Calculated properties

- CH₃CH(CH₃)OH* dissociation to CH₃C(CH₃)OH* + H* on F/Rh(111) with 9.9 F atoms/nm², 1.01 nm² cell: harmonic transition-state theory on RPBE//rev-vdW-DF2 (remark: the barrier may be too high, as the path starts above the reactants' lowest state; only an estimate, as no saddle converged; may be too fast, as any rise to the separated fragments isn't counted) log10 of the forward rate constant in s⁻¹ (200 °C) -1.2, log10 of the forward rate constant in s⁻¹ (300 °C) 1.3, log10 of the forward rate constant in s⁻¹ (400 °C) 3.0
- amorphous In-Ga-Zn oxide (In:Ga:Zn = 4:1:1), O atom (bonded to 2 In, 1 Ga and 1 Zn; 3.03 Å from the defect) at interstitial H (charge +1; as a hydroxyl; nearest metals Zn at 2.4 Å, Zn at 2.5 Å, In at 2.6 Å, Ga at 2.6 Å and Ga at 2.8 Å): HSE06 on r²SCAN geometries (remark: such values missed their lab check; a learned potential made the glass) quadrupole coupling C_Q of ¹⁷O 1.95 MHz
- reaction Co(CO)₂(NO)(NH₃)(g) + e⁻ → Co(CO)₂(NO)⁻(g) + NH₃⁺(g) + e⁻: CCSD(T)//ωB97X-D3(BJ) (remark: not checked against measurements; some of this molecule's thresholds have a large triples correction) thermochemical threshold energy at 0 K 9.44 eV
- clean m-WO₃(001), etch step CCl4(g) → CCl3 (near the surface, with no covalent bond to it) + Cl (on 1 W), where the CCl3 is held as a cation (CCl4 breaking its C-Cl bond), 1.08 nm² cell: rev-vdW-DF2//r²SCAN+rVV10 (remark: not checked against measurements) adsorption energy before reaction (negative if bound) -0.40 eV, reaction energy (from the separated reactants to the product) 0.39 eV
- a-InGaO (In:Ga = 1:5), O atom (bonded to 1 In and 2 Ga; 2.51 Å from the defect) at an O vacancy (charge +2; the missing O was bonded to 1 In and 2 Ga; nearest metals Ga at 2.4 Å, Ga at 2.6 Å, In at 2.6 Å, In at 3.0 Å and Ga at 3.1 Å): r2SCAN (remark: not checked against measurements; a learned potential made the glass; includes a lasting rearrangement of the glass; without the cell's charged background, about 0.2 eV higher per unit of positive charge; with the core hole its sign may differ) initial-state O 1s binding-energy shift (relative to its element's mean in the defect-free film) 0.09 eV, initial-state O 1s binding-energy shift (relative to the same atom without the defect) -0.12 eV
- α-cristobalite SiO2(101) with 4.9 single silanols per nm², band of the symmetric O-H stretch of hydrogen-bonded OH2 bonded to La (one mode per cell) at the reacting site before the step La-O-H* + HfCl4 → La-O-HfCl3* + HCl (earlier: LaCp3 binds at O-H and loses Cp as CpH, then H2O replaces the grafted group's Cp with OH, releasing CpH (twice)), 1.6 nm² cell: rev-vdW-DF2 (remark: such values missed their lab check in r2SCAN+rVV10; other bonds also changed, which the equation doesn't show) harmonic wavenumber 3468 cm-1
- wurtzite beryllia, C_Be defect, charge -2, C relaxed off the site, like an interstitial beside a vacancy, no free-carrier scattering, 1e20 defects/cm³, 300 K, relaxation-time approximation: r²SCAN + T-matrix and Boltzmann transport (remark: this method missed its lab check on dopants that give free carriers; the defect's scattering is probably a little low) phonon frequency (below which 50% of the heat is carried) 7.6 THz, phonon mean free path (below which 50% of the heat is carried) 31 nm
- clean InAs(001)-β2(2×4), reaction PH3(g) → PH2* + H* (dissociative adsorption) at the two atoms of one dimer (bare As and bare As), the dimer is a top one, 2.96 nm² cell: RPBE//r²SCAN+rVV10 (remark: not checked against measurements) adsorption energy before reaction (negative if bound) -0.09 eV, reaction energy (from the separated reactants to the product) 0.60 eV
- interstitial B at the coincidence interface of tetragonal MoSi₂(110) with Ti-terminated TiN(111), one solute atom per 0.71 nm², matched at 4:9 surface cells, rotated by 0.1°, TiN strained by 0.9% and 0.6%: r2SCAN (remark: not checked against measurements; an idealized interface, with no sites tried inside the TiN) segregation energy from an interstitial site in bulk MoSi2 (negative if bound) (most stable site) -1.53 eV
- amorphous In-Ga oxide (In:Ga = 1:1), O atom (bonded to 1 In and 2 Ga; 3.11 Å from the defect) at an O vacancy holding one H (charge +1; as H on metal; the missing O was bonded to 1 In and 2 Ga; nearest metals Ga at 1.9 Å, In at 2.2 Å, Ga at 2.4 Å, Ga at 2.9 Å and Ga at 3.5 Å): LAK on r²SCAN geometries (remark: such values missed their lab check; a learned potential made the glass) quadrupole coupling C_Q of ¹⁷O 3.95 MHz
- aqueous cleavage of the Si-P bond of SiH2(OH)-PH2 (a cluster model of phosphorus-doped silicon) by F⁻ with NH4⁺, 3 further explicit waters, etchant at 1 mol/L, its parts already together, associative path: PBE0-D3(BJ)/SMD//B3LYP-D4 (remark: this method missed its lab check; the change with temperature is unreliable) log10 of the Eyring rate per bond in s⁻¹ (80 °C, 1 mol/L of preassociated etchant) 4.8
- polar orthorhombic (Pca21) HfO2 with Y on 12.5% of the cation sites and compensating vacancies on 3.12% of the O sites, (111) film at +2% biaxial strain, one quasi-random Hf28Y4O62 cell, uniform polarization reversal with the polar and spacer layers swapping roles: r²SCAN+rVV10 (remark: not checked against measurements) switching barrier 33.5 meV per formula unit, energy of the reversed state relative to the start, with the dopants left in place 31.9 meV per formula unit, spontaneous polarization (half the charge switched along c) 37.1 μC/cm², spontaneous polarization (normal to the film) 21.0 μC/cm²